diamond-cubic Ge, Ga_Ge–S_Ge complex, at the measured lattice, charge 0, spin 1/2, about C3v symmetry, nucleus: Ga with 3 Ge at 2.43 Å and 1 S at 2.52 Å, part of the defect, 4.03 Å from the atom with the most spin by HSE06 (remark: the cell is far too small for this state; sensitive to the k-mesh; the isotropic part lacks core polarization) → ⁶⁹Ga isotropic hyperfine coupling 15.4 MHz, ⁶⁹Ga anisotropic hyperfine parameter b (A∥ = a + 2b) 2.50 MHz
orthorhombic Hf0.5Zr0.5O2 between TiN(111) electrodes with 5.6 more O per nm², N atom (bonded to 5 Ti at 2.01 to 2.17 Å and 1 La at 2.37 Å; bonded to the added La; 1.2 Å into the electrode from the electrode's outer plane that the polarization points towards) at La on Ti's site (0.3 Å outside the electrode's outer plane that the polarization points towards) in a stack by r2SCAN (remark: one small model of the interface; the oxide has a head-to-head domain wall) → ground-state net Bader charge on the nitrogen atom -1.81 e